Formula	System	Method	Remark	Result
atomic O adsorbed on Mo(110) precovered with 1.8 CH2CHCHCH2 per nm²	1.12 nm² cell	rev-vdW-DF2	this method missed its lab check on clean surfaces; the layer has a lower arrangement that the search missed	formation energy (against H2O(g) and H2(g)) -1.94 eV; change in adsorption energy from the clean surface (positive if weaker) -0.11 eV
Ga_Al near the Al2O3/cation-terminated In0.5Ga0.5As(001) interface	1.6 Å into the amorphous Al2O3 from interface 2, the lower cation-terminated (001) face of In0.5Ga0.5As against Al2O3, at a site bonded to 4 O, Fermi level at the VBM of In0.5Ga0.5As, against α-Ga and fcc Al	r²SCAN	one site in one model; includes a wider rearrangement of the stack; not checked against measurements	formation energy (charge 0) 2.43 eV
BHOC(CH3)(CHC(CH3)(O)) adsorbed on Rh(100)	-	rev-vdW-DF2	this method missed its lab check; a bond is so stretched that an adsorbate may be little more than its pieces; some starts fell apart, so it may be short-lived	formation energy (against BH3(g), H2O(g), CH4(g) and H2(g)) 1.52 eV
OH adsorbed on Ir(111) precovered with 3.1 acac per nm²	1.61 nm² cell, acac: acetylacetonate	optB88-vdW//rev-vdW-DF2	the same calculation in rev-vdW-DF2 missed its lab check on clean surfaces; the layer rearranges into a lower form than its reference; an adsorbed state may be short-lived; the layer has a lower arrangement that the search missed; the search may have missed a lower arrangement of the layer	formation energy (against H2O(g) and H2(g)) 0.16 eV
CHCHCHCHCH(ads) on NiAl(100) with Al termination	-	optB88-vdW//rev-vdW-DF2	the same calculation in rev-vdW-DF2 missed its lab check	formation energy (against CH4(g) and H2(g)) 3.70 eV
CF2CCHC(CF2)O adsorbed on the Al/Cu-terminated (101) surface of θ-CuAl2	-	rev-vdW-DF2	this method missed its lab check	formation energy (against H2O(g), CH4(g), HF(g) and H2(g)) 8.37 eV
Cl_O in amorphous Ga-Zn oxide (Ga:Zn = 1:1)	O site with bonds to Ga (1.85, 1.89 Å) and Zn (1.97 Å) before defect formation, ε_F at the CBM, μ = ½E(Cl2) and ½E(O2)	HSE06 (relaxed in HSE06)	a learned potential made the glass; not checked against measurements; one site in one model; includes a lasting rearrangement of the glass	formation energy (charge -1) 2.94 eV
interstitial F in amorphous In-Ga-Zn oxide (In:Ga:Zn = 2:3:1)	at a site where it rests at charge -1 as a fluoride ion, with F bonded to Ga at 1.99 Å, Ga at 1.99 Å, Fermi level at the conduction band minimum, against ½F2	r²SCAN	a learned potential made the glass; not checked against measurements; one site in one model; may include the glass's own relaxation	formation energy (charge -1) -3.24 eV
an O vacancy holding one H in amorphous In-W-Zn oxide (In:W:Zn = 3:1:2)	mean over sites, Fermi level at the conduction band minimum, against ½O2 and ½H2	HSE	a learned potential made the glass; not checked against measurements; single trapped electrons weren't searched, and may be lower in hybrids	formation energy (charge +1) 3.37 eV
HCOO* on PhEt-covered Ru(10-15) (1.8 PhEt nm⁻²)	1.69 nm² cell, PhEt: ethylbenzene	rev-vdW-DF2	this method missed its lab check on clean surfaces	formation energy (against H2O(g), CH4(g) and H2(g)) -0.25 eV
Cl_O in amorphous Ga-Zn oxide (Ga:Zn = 2:1)	mean over sites, Fermi level at the conduction band minimum, against ½Cl2 and ½O2	HSE	a learned potential made the glass; not checked against measurements; some of its traps are shallow in r2SCAN, and may ionise in a larger cell	formation energy (charge -1) 2.90 eV
oxygen vacancy (V_O) in the vicinity of the HfO2/GaN(0001) interface	interface 1, GaN (0001) (Ga face)/amorphous HfO2, d = 3.7 Å into the HfO2, site bonded to 3 Hf atoms, Fermi level at the VBM of GaN, against O2 molecules	HSE	one site in one model; not converged with the cell's size; not checked against measurements	formation energy (charge +1) 2.14 eV